compound  space group  case  functional  result
RhLiS2  P-3m1  (10-10)-oriented surface, 12.4 Å slab  PBEsol  surface formation energy 0.98 J m-2
AlGa8Pd6  R-3  (10-11)-oriented surface, 11.7 Å slab  BLYP  DOS near E_F (about ±0.2 eV) 0.328 states/eV per atom